r²SCAN+rVV10 run on Zr2Al4C5 (R-3m) finished: total magnetic moment per atom = 0.00 μB per atom